formula  space group  case  method  remark  result
MoS2  -  recoiling S atom, 2H polytype, 3-fold Mo-coordinated, 150-atom supercell at 0 K, r2SCAN+rVV10 lattice constants, recoil ~3° off a bond axis, pointing away from that neighbour, 98° from the nearest bond direction, 133° from the c axis, impact parameter 0.2 Å to the S atom 4.8 Å ahead, single trajectory at a 9.09 eV recoil  HSE06 on r2SCAN geometries  not checked against measurements  maximum potential energy along the trajectory relative to the perfect crystal 8.81 eV
In adatom on Rh(110)  -  -  r2SCAN+rVV10  this method missed its lab check on barriers; the slab's magnetism may be an artefact  lowest hopping diffusion barrier 0.304 eV; ΔE_hop, second easiest direction 1.037 eV; exchange diffusion barrier with a surface atom 0.717 eV
the gas-phase protolysis HfH3I + H2 → HfH4 + HI  -  -  collision-limit rate theory on r2SCAN-D4//ωB97X-D3(BJ)  the same calculation in ωB97M-V missed its lab check on rates; no saddle was found, and the real rate may be far lower  decadic logarithm of an upper limit on the reaction rate constant in cm³ per molecule per second at 100 °C in the high-pressure limit -36.9; decadic logarithm of an upper limit on the reaction rate constant in cm³ per molecule per second at 200 °C in the high-pressure limit -31.0; decadic logarithm of an upper limit on the reaction rate constant in cm³ per molecule per second at 300 °C in the high-pressure limit -27.2; decadic logarithm of an upper limit on the reaction rate constant in cm³ per molecule per second at 400 °C in the high-pressure limit -24.5
Ir(Me-amd)(CO)2 adsorbed on Ir(111) precovered with 6.2 CH3 per nm²  -  1.61 nm² cell, Me-amd: N,N'-dimethylacetamidinate  rev-vdW-DF2  -  shortest Ir_ads–Ir_surf distance 2.60 Å; nearest-neighbour C_ads–Ir_surf distance 1.95 Å; largest Ir-N bond length inside the adsorbate 2.18 Å; largest C-N bond length inside the adsorbate 1.45 Å; d(C–C) in the adsorbate 1.49 Å; largest Ir-C bond length inside the adsorbate 2.08 Å
In2O3:Sc (Ia-3, [Sc] = 4.8×10²⁰ cm⁻³, 1.56% of In sites)  -  uncharged dopants in a regular array, each next to 6 oxygen atoms, r2SCAN lattice as before doping, point symmetry 2 at the dopant, SOC ignored  r2SCAN  not checked against measurements; another form is close in energy, and other methods may prefer it  E_V(doped) − E_V(undoped) with the host cores aligned -0.001 eV; valence-band-edge spectral weight after doping 98 %; Sc character of the VBM 0.0 %; CBM shift upon doping, with host-core alignment 0.047 eV; retained spectral weight at the conduction band minimum (CBM) 99 %; Sc-projected weight of the conduction-band edge 0.3 %
amorphous In-Ga-Zn oxide (In:Ga:Zn = 2:3:1)  -  Ga atom (bonded to 4 O; 3.28 Å from the defect) at interstitial H (charge +1; as a hydroxyl; nearest metals In at 2.5 Å, In at 2.6 Å, In at 2.8 Å, In at 2.9 Å and Ga at 3.1 Å)  r2SCAN  such values missed their lab check; a learned potential made the glass  ⁷¹Ga quadrupolar coupling constant C_Q -29.9 MHz; quadrupole asymmetry parameter η 0.42
CH3CH2OH* dissociation to CH2CH2OH* and H* on the Mo(110) surface with 2.3 preadsorbed EtCp ligands per nm²  -  in-plane cell area 1.75 nm²  RPBE//rev-vdW-DF2  -  transition-state energy relative to the separately adsorbed products 0.46 eV; transition-state energy relative to the gas-phase reactant 1.77 eV
amorphous Ga2O3  -  O atom (neighbours Ga at 1.83 Å (which has 5 O), Ga at 1.83 Å (4 O), Ga at 1.93 Å (4 O); 2.93 Å from the defect) at an O vacancy holding one H (charge 0; as H on metal; the missing O was bonded to 3 Ga; nearest metals Ga at 1.6 Å, Ga at 1.8 Å, Ga at 2.3 Å, Ga at 3.3 Å and Ga at 3.7 Å)  LAK on r2SCAN geometries  not checked against measurements; a learned potential made the glass; this form is never the stable one in HSE06  one-third of the trace of the ¹⁷O hyperfine tensor -100 MHz; smallest-magnitude principal value of the ¹⁷O hyperfine tensor -92.0 MHz; ¹⁷O hyperfine tensor eigenvalue of second-largest magnitude -92.0 MHz; ¹⁷O hyperfine tensor eigenvalue of greatest magnitude -117 MHz
monoclinic HfO2  -  Nb_Hf–Si_Hf complex, charge 0, spin 1/2, about C1 symmetry, nucleus: Si with 4 O at 1.64 to 1.72 Å, part of the defect, 3.81 Å from the atom with the most spin  PBEsol on HSE06 geometries  -  site spin magnetisation (Voronoi-cell integration) 0.003 electrons
ZnF2(101) surface  -  reaction ZnCl* + F* + SiCl4(g) → ZnCl2* + SiFCl3(g) at a top Zn atom (originally bonded to 5 F), surface area of 1.32 nm² per cell  ωB97M-V//r2SCAN+rVV10  not checked against measurements; a state may be metastable  reaction energy of the ligand uptake step -0.81 eV
gaseous AsFCl  -  name: chlorofluoroarsenic  binary-encounter-Bethe (BEB) theory on G0W0 levels//ωB97X-D3(BJ)  not checked against measurements  incident electron energy at maximum ionization cross section 75 eV
first intermediate in the aqueous cleavage of the Si-H bond of Si(SiH3)2(OH)-H (a cluster model of silicon) by OH⁻ with N(CH3)4⁺  -  3 further explicit waters, etchant at 1 mol/L, its parts already together, associative path; at this point: adduct  ωB97M-V/SMD//B3LYP-D4  -  Wiberg bond order between the central Si and the leaving H 0.88; partial charge on the central Si from IAO population analysis 0.74 e; intrinsic atomic orbital (IAO) charge of the departing hydrogen -0.18 e
hydroxylated α-Al2O3(0001), with 5.1 terminal OH and 5.1 bridging OH per nm²  -  surface Al atom (bonded to 4 O, and to O of the adsorbate; 1.5 Å below the adsorbate-free surface's top heavy atom) beside intact adsorbed acetylacetone (enol), coverage 0.73 per nm²  r2SCAN ΔSCF on r2SCAN+rVV10 geometries  its calibration, in a metal, may not carry over; a bond of the surface opens  binding energy E_b of the aluminum 2p3/2 level with respect to the vacuum level of the surface without adsorbates (calibrated to one measured line) 80.26 eV
Ge(111), with one H on each top Ge atom  -  etch step (*Ge)SiF3 + H2O(g) → *GeH + SiF3(OH)(g) (H2O breaking the last Si-Ge back bond), 1.25 nm² cell  r2SCAN+rVV10  its k-points omit Γ, so the gap may be too wide  slab HOMO energy vs. vacuum before the reaction step -5.08 eV; lowest unoccupied level of the slab relative to the vacuum level before reaction -3.59 eV; vacuum-referenced energy of the slab's highest occupied state after reaction and desorption of any volatile product -4.69 eV
Mo2C  Pbcn  Ti on Mo's site, rich limits set by the pure elements or spontaneous vacancies, ignoring other compounds  RPBE on r2SCAN geometries  not checked against measurements  Ti impurity formation energy in the Mo-rich limit, referenced to bulk Ti -1.30 eV; Ti impurity formation energy in the C-rich limit, referenced to bulk Ti -1.58 eV
an extra Na atom in amorphous Pd80Si20  -  relaxed from the largest voids, mean over sites  r2SCAN  this method missed its lab check; a learned potential made the glass; single hops understate the barrier to diffusion  energy barrier of the most facile single hop 0.94 eV